* Cu2MnGaSe4 (I-4), -1.6% biaxial strain in the (001) plane: PET-OMat-S (machine-learned potential) strain energy per atom 1.875 meV per atom, average in-plane stress (tensile positive) -0.831 GPa
* CsCl-type NiMn, (110) plane strained biaxially by -1.2%: PET-OMat-S (machine-learned potential) (remark: not the ground state) strain energy per atom 3.328 meV per atom, average in-plane stress (tensile positive) -3.683 GPa
* BiSbSeTe2 (C2/m), -3% biaxial strain in the (100) plane: PBE+D3(BJ) strain energy per atom 13.86 meV per atom, average in-plane stress (tensile positive) -2.416 GPa
* In2TeS (Fmmm), under uniaxial strain of +0.8% in the [001] direction: DFT-r2SCAN strain energy per atom 0.184 meV per atom, uniaxial stress (tension positive) 0.251 GPa